Simulation summary

| Compound | Symmetry | System | Functional | Remark | Result |
|---|---|---|---|---|---|
| 4H-SiC | P6_3mc | substitutional platinum on the silicon site (PtSi), 4H polytype, charge 0, spin 1, on the hexagonal site of Si, about Cs symmetry, nucleus: C with 4 Si at 1.88 to 1.89 Å, 4.76 Å from the atom with the most spin, mean of 4 alike | DFT-HSE06 | the ground state is unsure | isotropic HFCC for ¹³C 6.98 MHz; dipolar part of the ¹³C hyperfine interaction, (A∥ − A_iso)/2 1.11 MHz; spin density integrated over the atom's Voronoi cell 0.020 electrons; s-orbital spin population in the atom's PAW sphere 0.003 electrons; PAW-sphere p spin population of the atom 0.011 electrons |
| C | Fd-3m | silicon–vacancy pair (SiC–VC), charge +1, spin 1/2, about C2h symmetry, nucleus: C with 3 C at 1.51 to 1.53 Å and 1 Si at 2.00 Å, 2.7 Å from the atom with the most spin, mean of 4 alike | DD-PBE0 on HSE06 geometries | - | isotropic HFCC for ¹³C 20.8 MHz; dipolar part of the ¹³C hyperfine interaction, (A∥ − A_iso)/2 7.82 MHz; spin density integrated over the atom's Voronoi cell 0.065 electrons |